DFT results

| Compound | Case | Functional | Remark | log₁₀ of the forward rate constant kf (s⁻¹) at 200 °C | log₁₀ of the forward rate constant kf (s⁻¹) at 300 °C | log₁₀ of the forward rate constant kf (s⁻¹) at 400 °C | Base-10 logarithm of the per-site reverse rate constant in s⁻¹ at 300 °C and unit coverages | log10 of the fraction of gas-phase collisions with the surface that lead to reaction at 300 °C |
|---|---|---|---|---|---|---|---|---|
| reaction Ru(Me-amd)2(CO)2* → Ru(CH3NC(CH3)NCH2)(Me-amd)(CO)2* + H* on Ru(10-15) | Me-amd: N,N'-dimethylacetamidinate | harmonic transition-state theory on r2SCAN+rVV10//rev-vdW-DF2 | the same calculation in rev-vdW-DF2 missed its lab check on barriers; DFT didn't follow the whole path | 6.3 | 7.6 | 8.5 | 2.3 | 0.0 |